We ran r²SCAN+rVV10 on wurtzite Al0.67Sc0.33N with Y on 16.7% of the cation sites (stress-free, one quasi-random Al24Sc16Y8N48 cell) and found that its volume per cation is 25.12 Å3, its c/a axial ratio is 1.471 and its mean dimensionless internal parameter, u is 0.4089.
When Sc- and Nb-codoped o-Hf₀.₅Zr₀.₅O₂ (Pca2₁), Sc at 12.5% and Nb at 12.5% of the cation sublattice (zero stress, single Hf₁₂Zr₁₂Sc₄Nb₄O₆₄ SQS, homogeneous polarization switching via Pbcm, O ions crossing the cation planes) is calculated with r²SCAN+rVV10, the volume per cation at the transition state is 32.34 Å3 and the calculated Eg (at the transition state) is 3.5 eV.
When layered hexagonal GaN alloyed with Sc (50% of the cation sublattice), flat layers imposed (epitaxially strained to the (0001) plane of the wurtzite phase at +3% biaxial strain, single Ga₂₄Sc₂₄N₄₈ SQS) is calculated with r²SCAN+rVV10, the volume per cation is 23.93 Å3, the c/a axial ratio is 1.306 and the mean in-plane stress (tensile positive) is -3.8 GPa.
We ran r²SCAN+rVV10 on Bi:HfO₂ in the non-polar Pbcn phase, with Bi on 12.5% of cation sites and compensating V_O on 3.12% of O sites (fully relaxed, single Hf₂₈Bi₄O₆₂ SQS) and found that its volume per cation is 36.97 Å3.